First-principles data

DFT-LDA gives Pt2S2SeTe (space group Cm) (under uniaxial strain of -2% in the [100] direction) a DOS within ~0.2 eV of EF of 0.234 states/eV per atom and an E(ε) − E(0) of 2.279 meV per atom.

r²SCAN gives SnGe (space group R-3m) a DOS within ~0.2 eV of EF of 0.134 states/eV per atom.